Simulation summary

Task: estimate the DFT (LDA) result for Bi$_{2}$Sc$_{2}$Sr$_{2}$S(100) (space group I4/mmm) (4.9 Å thick).
Answer: vacuum work function 2.1 eV

Q: What does DFT-PBEsol give for AuNiTi$_{2}$(110) (space group P4mm) (6.7 Å thick)?
A: The vacuum work function is 4.4 eV.